Ni-Ir-Pt compound NiIr2Pt (Pmm2)
functional: r2SCAN
interband ε2 (3 eV): 15
interband ε2 (5 eV): 6.1

Sc-Cu-Zn-Al compound ScCu4Zn2Al (R-3m)
functional: r2SCAN
interband ε2 (0.5 eV): 101
interband ε2 (0.75 eV): 52
interband ε2 (1 eV): 28
interband ε2 (1.25 eV): 16
interband ε2 (1.5 eV): 14
interband ε2 (2 eV): 15

RhPdCuGe (rhodium palladium copper germanide) (F-43m)
functional: r2SCAN
interband ε2 (3 eV): 9.0
interband ε2 (5 eV): 5.0

NiInZrTe3 (nickel indium zirconium telluride) (P2_1/m)
functional: r2SCAN+rVV10
interband ε2 (0.5 eV): 16
interband ε2 (0.75 eV): 11
interband ε2 (1 eV): 13
interband ε2 (1.25 eV): 15
interband ε2 (1.5 eV): 14
interband ε2 (2 eV): 13